formula, symmetry, system, functional, remark, result
RuCuAl4, I422, -, DFT (PBEsol), -, formation enthalpy -0.32 eV atom⁻¹
ordered Rb₀.₅K₀.₅Ag₄Te₁.₅Se₁.₅, Pmm2, -, DFT (PBEsol), -, atomic volume 24.8 Å3/atom
(100)-oriented LiNO₂ surface, Imm2, 9.9 Å film, DFT (PBEsol), -, electron affinity (EA) 3.82 eV
Ge2N2O, Cmc21, "(010) surface, 8.8 Å film", WC, -, electron affinity (EA) 4.82 eV
ScGaN2, R-3m, "Cd substituting for Ga, 1 in 7", DFT (PBE), -, "cell length a 3.176 Å; lattice parameter c 15.02 Å; doped-site bond distance d_avg, averaged over the 6 nearest neighbours 2.332 Å; per-atom volume change ΔV/V0 2.677 %"
tetragonal tin monoxide, -, "F_O, 1 in 16", DFT-LDA, -, "near-Fermi-level density of states (DOS, window half-width ≈ 0.4 eV) 0.069 states/eV per atom"
rhombohedral BiFeO3, R3c, "Ni substituting for Fe, 1 in 6", DFT (PBEsol), -, "cell length a 5.525 Å; lattice parameter c 13.52 Å; doped-site bond distance d_avg, averaged over the 6 nearest neighbours 2.021 Å; per-atom volume change ΔV/V0 -1.524 %"
SnPbGe₂Si₂, Cm, -, MACE-MPA-0 (machine-learned potential), -, modulus of rigidity (Hill average) 20.42 GPa; VRH Young's modulus 54.16 GPa; highest Gamma-point phonon wavenumber of the calculated cell 349.5 1/cm; enthalpy of mixing ΔH_mix from the Cm end members SnGeSi and PbGeSi 10.61 meV atom⁻¹; Poisson's ratio νH in the Hill approximation 0.326; vL (polycrystal) 3.802 km/s
(111)-oriented L12 PdAu₃ surface, -, 4.7 Å film, DFT (PBEsol), -, work function Φ 5.61 eV
Th₄O₄Se₃S, I4mm, -, r2SCAN meta-GGA, -, calculated density 9.235 g/cm3; mean nearest-neighbour distance 2.631 Å; cell length a 5.688 Å; lattice parameter c 14.02 Å; mean interatomic distance between selenium and its 13 nearest neighbouring atoms 3.251 Å; mean interatomic distance between sulfur and its 13 nearest neighbouring atoms 3.236 Å
HfZr₃CN₃, Amm2, -, PBE+SOC, doubtful: it includes the strain energy of another functional's geometry, formation enthalpy -1.56 eV atom⁻¹
B4 magnesium sulfide, -, "As_S, 6.25% As", SCAN, -, net spin magnetic moment per cell 1 Bohr magnetons; maximum site-projected spin moment 0.331 Bohr magnetons